Calculated properties

compound & space group & theory & formation energy per atom [eV/atom] \\
\hline
YHBr & R-3m, #166 & rev-vdW-DF2 & -1.32 \\